{"formula": "elementary step SiH3N(CH3)2* → SiH2N(CH3)2* + H* on the Si termination of TaSi2(10-12) at 7.9 nm⁻² Br precoverage", "case": "supercell area of 1.53 nm²", "xc": "optB88-vdW//rev-vdW-DF2", "remark": "the same calculation in rev-vdW-DF2 missed its lab check on clean surfaces' barriers; the layer has a lower arrangement that the search missed; the surface itself rearranges; the layer rearranges into a higher form than its reference, and a lower one may exist; may include a further rebuilding of the surface", "transition-state level on the energy profile, with the gas-phase reactant as zero [eV]": 0.99}
{"formula": "reaction RuCp2* → Ru(cyclo[CCHCHCHCH])(Cp)* + H* on Ru(10-15) precovered with 8.9 O per nm²", "case": "supercell area of 1.69 nm²", "xc": "optB88-vdW//rev-vdW-DF2", "remark": "the same calculation in rev-vdW-DF2 missed its lab check on clean surfaces' barriers; the layer has a lower arrangement that the search missed; the layer rearranges into a higher form than its reference, and a lower one may exist; the search may have missed a lower arrangement of the layer", "transition-state level on the energy profile, with the gas-phase reactant as zero [eV]": -1.32}
{"formula": "reaction Pt(CH3)2(CO)2* → Pt(CH3)2(CO)* + CO* on Si-terminated PtSi(011) (axes b < a < c) precovered with 2.5 H per nm²", "case": "supercell area of 1.58 nm²", "xc": "RPBE//rev-vdW-DF2", "remark": "only an estimate, as no saddle converged", "transition-state level on the energy profile, with the gas-phase reactant as zero [eV]": 0.30, "transition-state energy relative to that on the clean surface, both referenced to the gas phase [eV]": -0.12}
{"formula": "hydrogen loss from adsorbed CH3CH(CH3)OH (CH3CH(CH3)OH* → CH3CH(CH2)OH* + H*) on the Rh(111) slab carrying 1.9 preadsorbed C5H4Me groups per nm²", "case": "supercell area of 1.57 nm²", "xc": "optB88-vdW//rev-vdW-DF2", "remark": "the same calculation in rev-vdW-DF2 missed its lab check on clean surfaces' barriers; any barrier to entering the layer is left out", "transition-state level on the energy profile, with the gas-phase reactant as zero [eV]": 0.00}
{"formula": "Mo((CH3)3CN)2(N(CH3)2)2* → Mo((CH3)3CN)2(CH3NCH2)(N(CH3)2)* + H* on Mo(321) with 5.4 CO/nm² preadsorbed", "case": "supercell area of 1.67 nm²", "xc": "RPBE//rev-vdW-DF2", "remark": "the barrier may be far too high, as the path may not begin at the reactant's lowest pose", "transition-state level on the energy profile, with the gas-phase reactant as zero [eV]": 2.72}
{"formula": "fragmentation of surface-bound Al(CH3)3 into Al(CH3)2 and CH3 adsorbates on Al-terminated RuAl(100) after preadsorption of 13.0 × 10¹⁴ F atoms/cm²", "case": "supercell area of 1.07 nm²", "xc": "optB88-vdW//rev-vdW-DF2", "remark": "the same calculation in rev-vdW-DF2 missed its lab check on clean surfaces' barriers; the surface itself rearranges; the layer rearranges into a higher form than its reference, and a lower one may exist; any barrier to entering the layer is left out; an earlier saddle may be higher", "transition-state level on the energy profile, with the gas-phase reactant as zero [eV]": -1.09}
{"formula": "elementary step IrH(PF3)4* → Ir(PF3)4* + H* on N-covered Ir(111) with 3.7 preadsorbed N atoms per nm²", "case": "supercell area of 1.61 nm²", "xc": "r2SCAN+rVV10//rev-vdW-DF2", "remark": "the same calculation in rev-vdW-DF2 missed its lab check on clean surfaces' barriers; the barrier may be too low, as DFT didn't follow the whole path; any barrier to entering the layer is left out", "transition-state level on the energy profile, with the gas-phase reactant as zero [eV]": -0.67}
{"formula": "reaction SiH2I2* → SiHI2* + H* on Si-terminated tetragonal MoSi2(112) precovered with 9.7 CO per nm²", "case": "supercell area of 1.24 nm²", "xc": "rev-vdW-DF2", "remark": "this method missed its lab check on clean surfaces' barriers; the layer has a lower arrangement that the search missed; the surface itself rearranges; counts from the reactant's rearranged layer; the top may be too high, as its layer is in a higher form than the reactant's; may include a further rebuilding of the surface", "transition-state level on the energy profile, with the gas-phase reactant as zero [eV]": 3.09}
{"formula": "the reaction Ti(N(CH3)2)4* → Ti(N(CH3)2)3* + N(CH3)2* on Si-terminated C54-TiSi2(111) precovered with 3.9 N(CH3)2 per nm²", "case": "1.82 nm² cell", "xc": "RPBE//rev-vdW-DF2", "remark": "the search may have missed a lower arrangement of the layer", "transition-state level on the energy profile, with the gas-phase reactant as zero [eV]": 3.75}
{"formula": "the reaction Ni(tmeda)Cl2* → NiCl2* + tmeda* on Ni/Si-terminated NiSi(111) precovered with 7.8 Ni per nm²", "case": "1.54 nm² cell, tmeda: tetramethylethylenediamine", "xc": "optB88-vdW//rev-vdW-DF2", "remark": "the same calculation in rev-vdW-DF2 missed its lab check on clean surfaces' barriers; the path may rise further; only an estimate, as no saddle converged", "transition-state level on the energy profile, with the gas-phase reactant as zero [eV]": -2.51}